Q: What does r²SCAN+rVV10 give for the reaction O-H* + AlMe2Cl → O-AlMe2* + HCl (first ligand exchange) on OH-terminated α-cristobalite SiO2(101) with 4.9 OH nm⁻² as single silanols (periodic cell with a 1.63 nm² cross section) (remark: not checked against measurements)?
A: The initial-state adsorption energy ΔE_ads (negative if energetically favourable) is -1.47 eV, the net energy change from isolated reactants to isolated products is -0.79 eV, the energy of the adsorbed products relative to the separated reactants, prior to desorption is -1.26 eV and the desorption energy of the gaseous byproduct is 0.47 eV.